Simulation summary

Crystal  Symmetry  Method  Energy of mixing from Al2O3 and Ga2O3 in the C2/m structure [meV/atom]
ordered Al1.5Ga0.5O3  Cm, no. 8  PBE  2.416